[r2SCAN meta-GGA] ordered Ba0.5Sr0.5Ag2S2 in C2/m: volume per atom = 23.3 Å^3/atom
[HSE03] Co2NiAl in P4/mmm: volume per atom = 11.7 Å^3/atom